Calculated properties

Task: estimate the r2SCAN+rVV10 result for Tl5Te2Cl (No. 140).
Answer: formation enthalpy -0.55 eV/atom
When it is measured, the formation enthalpy is -377.1 kJ/mol (298 K, EMF).

Q: What does r2SCAN give for Cu2ZnO4 (No. 141)?
A: The formation enthalpy is -0.90 eV/atom.

Task: estimate the r2SCAN result for La3NbO7 (Cmcm).
Answer: formation enthalpy -3.58 eV/atom

Task: estimate the r2SCAN+D3 result for CuI (P3m1).
Answer: formation enthalpy -0.15 eV/atom
When CuI (marshite, F-43m) is measured, the formation enthalpy is -67.8 kJ/mol (298 K).

Q: What does r2SCAN give for Rb3ErO3 (No. 12)?
A: The formation enthalpy is -2.13 eV/atom.

Task: estimate the PBE result for BiSF (No. 198).
Answer: formation enthalpy -1.24 eV/atom

Task: estimate the r2SCAN+rVV10 result for LaGdO2Br2 (P4mm).
Answer: formation enthalpy -3.26 eV/atom

Q: What does r2SCAN give for TlVF6 (No. 148)?
A: The formation enthalpy is -2.77 eV/atom.

Task: estimate the vdW-DF-cx result for lead zirconium oxide (No. 161).
Answer: formation enthalpy -2.60 eV/atom

Q: What does r2SCAN give for ScMnGa (No. 129)?
A: The formation enthalpy is -0.48 eV/atom.

Q: What does r2SCAN give for Y2NiAu (No. 38)?
A: The formation enthalpy is -0.64 eV/atom.

Q: What does r2SCAN+rVV10 give for RuC3O3Cl2 (No. 12)?
A: The formation enthalpy is -0.88 eV/atom.

Q: What does r2SCAN give for PdPtS2 (No. 115)?
A: The formation enthalpy is -0.50 eV/atom.

Task: estimate the r2SCAN result for LaCuSiS4 (Ama2).
Answer: formation enthalpy -1.34 eV/atom

Task: estimate the r2SCAN+U+rVV10 result for FeNbI6 (P-31m).
Answer: formation enthalpy -0.48 eV/atom

Task: estimate the r2SCAN+rVV10 result for RbBr7 (No. 166).
Answer: formation enthalpy -0.49 eV/atom